Simulation summary

crystal	space group	system	functional	remark	Seebeck coefficient at 300 K (doping 1e+18 per cm³) [μV/K]	Seebeck coefficient at 300 K (doping 1e+19 per cm³) [μV/K]	Seebeck coefficient at 300 K (doping 1e+20 per cm³) [μV/K]	Seebeck coefficient at 300 K (doping 1e+21 per cm³) [μV/K]
Cu3Ta7O19	P63/m	n-type conduction	r2SCAN + SOC	-	-572	-376	-190	-31
CaSn2Se3	Immm	holes	r2SCAN + SOC	The undoped crystal's own electrons and holes change the coefficient by 10 μV/K or more up to 10¹⁹ per cm³ at 900 K, and the second set's often at heavier doping and lower temperature too. Those values hang on the gap, and on giving electrons and holes the same relaxation time. r2SCAN usually makes a gap too narrow. HSE06 gives these bands a gap of 0.72 eV	327	150	52	50